## chalcopyrite LiInTe2 [I-42d], +4.5% biaxial strain in the (001) plane
PBE results
strain normal to the (001) plane: -5.345 %

## CdZnTiSe₄ [I4̄], +1.5% isotropic strain within the (001) plane
PBEsol results
strain normal to the (001) plane: -1.836 %

## silver orthovanadate (Ag₃VO₄) [C2/c], -1.5% isotropic strain within the (001) plane
r2SCAN results
strain normal to the (001) plane: 1.698 %

## defect chalcopyrite CdAl₂Te₄, -1.5% isotropic strain within the (001) plane
LDA results
strain normal to the (001) plane: 1.624 %

## CuInGeSe₄ [I4̄], +2% isotropic strain within the (001) plane
r2SCAN results
strain normal to the (001) plane: -2.413 %

## ordered Zr₀.₅Ti₀.₅N [P4/mmm], -0.8% isotropic strain within the (001) plane
PBEsol results
strain normal to the (001) plane: 0.287 %

## rutile-type copper(II) fluoride [P4₂/mnm], +2.4% isotropic strain within the (001) plane
PBEsol results
strain normal to the (001) plane: -2.431 %

## Sr2HfRuO6 [P4/mbm], -1% biaxial strain in the (001) plane
r2SCAN results
strain normal to the (001) plane: 0.587 %

## BaPbNb2O6 [P4mm], -1% biaxial strain in the (001) plane
PBEsol results
strain normal to the (001) plane: 0.571 %

## Cu2MgSnS4 [I-4], +2% biaxial strain in the (001) plane
PBE results
strain normal to the (001) plane: -2.557 %

## yttrium niobate (YNbO₄) [P2₁], -3% isotropic strain within the (001) plane
r2SCAN results
strain normal to the (001) plane: 2.688 %

## CoNiZnSn [P4mm], +1.2% isotropic strain within the (001) plane
PBE results
strain normal to the (001) plane: -1.246 %

## ordered Hf₀.₄Zr₀.₆O₂ [I4/mmm], +1.2% isotropic strain within the (001) plane
PBEsol results
strain normal to the (001) plane: -0.441 %

## PbSn₅O₆ [P4mm], +1.5% isotropic strain within the (001) plane
rev-vdW-DF2 results
strain normal to the (001) plane: -1.387 %

## CuVOTe [P4/nmm], -1% isotropic strain within the (001) plane
PBEsol results
strain normal to the (001) plane: 0.711 %

## TaWRu₃Co₃ [P4mm], -0.75% isotropic strain within the (001) plane
r2SCAN results
strain normal to the (001) plane: 0.800 %